Simulation summary

formula	space group	method	bulk modulus B [GPa]	experiment
MgAl2GeP4	No. 82	r2SCAN meta-GGA	81	-
Ta7Ru16Al9	P4/mmm	r2SCAN meta-GGA	255	-
Be8(SeO5)(SeO4)7	P1	r2SCAN meta-GGA	33	-
titanite-type CaSi2O5	C2/c	r2SCAN+rVV10	185	bulk modulus 178.2 GPa (titanite structure, A2/a, isothermal, high-pressure phase, K' fixed at 4, high-pressure X-ray diffraction)
Bi23MoAs8Te24	No. 8	r2SCAN+rVV10	29	-
NdOI	No. 129	r2SCAN+rVV10	35	-
ScHf2ZrC2N2	No. 166	r2SCAN meta-GGA	240	-
CaAs	P-62m	r2SCAN meta-GGA	50	-
LiZr3Pt2N	No. 227	r2SCAN meta-GGA	173	-
Ti5Si3O	No. 193	r2SCAN meta-GGA	173	-
ScZrCu2As3	No. 186	r2SCAN meta-GGA	108	-
Ba3VSe5	No. 193	r2SCAN+rVV10	41	-
ZrF2	No. 194	r2SCAN+D4	53	-
Ba2SrZrW2O5N4	No. 9	r2SCAN+rVV10	137	-
Cu2BeGeS4	No. 121	r2SCAN+rVV10	92	-
YHfRe4	P63mc	r2SCAN meta-GGA	244	-
AgSbSe2	No. 62	r2SCAN+D4	34	-
ZrAl2Ge	No. 139	r2SCAN meta-GGA	106	-
YCoSi3	No. 107	r2SCAN meta-GGA	131	-
CuAlO(OH)2	P21	r2SCAN+D4	124	-
Hf6Cd4Tl2N3	No. 12	DFT-LDA	132	-
La6Ce3N10	No. 12	DFT (PBEsol)	117	-
Sc3HfSn8	No. 21	r2SCAN meta-GGA	77	-
LaRu2Ge2	I4/mmm	DFT (PBEsol)	132	-
Cd3Al2Sn3As8	No. 111	r2SCAN+rVV10	62	-
Hf3C2S2	No. 166	r2SCAN meta-GGA	67	-
Pd5Sb	No. 65	r2SCAN meta-GGA	170	-
Gd3Y5O12	P1	r2SCAN meta-GGA	146	-
CsSrMnCrN4	Pbcm	DFT (PBEsol)	56	-
Zn2AlSiPSe4	No. 20	r2SCAN meta-GGA	54	-
Fe4BeSbAs	No. 127	r2SCAN meta-GGA	107	-
Si4N5	No. 12	DFT (PBEsol)	187	-